Calculated properties

GeSi2 in P-3m1, no. 164, +3.6% isotropic strain within the (0001) plane | GFN1-xTB (tight binding) (remark: without LO-TO splitting) | highest Γ-point phonon frequency: 406 cm^-1